Simulation summary

compound, symmetry, case, functional, frequency ω at which the normalized cumulative κL of 100 nm grains reaches 50% [cm-1], frequency ω at which the normalized cumulative κL of 100 nm grains reaches 90% [cm-1]
Cr5CuSe8, "F-43m, No. 216", at 300 K, r2SCAN, 50, 113
Cr4MnAgS8, "F-43m, No. 216", at 300 K, r2SCAN, 62, 188
FeSr2H6, "Fm-3m, No. 225", at 300 K, r2SCAN, 100, 158
CdDy2S4, "Fd-3m, No. 227", at 600 K, r2SCAN+rVV10, 41, 115
LaCrS3, Pnma, at 300 K, r2SCAN, 87, 193
MgBaB2O5, "P21/c, No. 14", at 300 K, r2SCAN, 54, 239
BaTeSe, Cc, at 300 K, r2SCAN+rVV10, 29, 81
Al5CuTe8, "C2, No. 5", at 600 K, r2SCAN+rVV10, 39, 83
PtSe2O5, "C2/c, No. 15", at 600 K, r2SCAN+rVV10, 44, 216
SnInAgTe4, "I-4, No. 82", at 300 K, r2SCAN+rVV10, 30, 50
GaRhSe3, Pnma, at 600 K, r2SCAN+rVV10, 61, 104
RhLiS4, "P21/c, No. 14", at 300 K, r2SCAN, 106, 200